Computed values

formula; system; functional; remark; q (E_VBM ≤ E_F ≤ E_CBM, Si₀.₅Ge₀.₅) [e]
regular Si-Si bond with added 2 F near the interface of SiO2 on relaxed Si0.5Ge0.5(001); within Si₀.₅Ge₀.₅, 0.7 Å from interface no. 2; DFT (r2SCAN); "one site in one model; shallow levels aren't counted"; 0.00